{"compound": "clean NiSi(010) slab (Miller indices referred to the Pnma cell with b shortest)", "system": "surface Ni atom (bonded to 4 Si, and to C and Ga of the adsorbate; 0.4 Å above the adsorbate-free surface's top heavy atom) beside intact adsorbed GaEt3, surface concentration Γ = 0.89 nm⁻²", "method": "RPBE ΔSCF on r²SCAN+rVV10 geometries", "remark": "its lab check passed, but had no case like this; the thin slab distorts; the surface is metastable, as it has a lower form; partly dissociated, with a bond stretched by over 18%; at best metastable, as a reacted form is lower", "E_B(Ni 2p3/2) − E_B(substrate Ni 2p3/2) [eV]": -0.52}